initially bare monoclinic HfO2(-111), then modified (O replaced by 2 F: 10.7 per nm²), recoil ejection of HfF5 from the surface, kick along the outward normal to the group HfF5 as a whole with ligands that it shared with its neighbours, which has 2 Hf-F and 3 F-Hf bonds to the surface and whose Hf lies 1.89 Å below the highest atom, 1.31 nm² cell at 0 K, one trajectory after a recoil of 8.789 eV, the departing fragment being the kicked atoms with any ligands that hung on them, less any that have broken away by r2SCAN molecular dynamics (remark: may be off, as the trajectory didn't conserve energy well) -> inward force on the departing fragment at 318 fs -0.22 eV/Å, inward force on the departing fragment at 383.99 fs -0.73 eV/Å, inward force on the departing fragment at 416.76 fs -0.33 eV/Å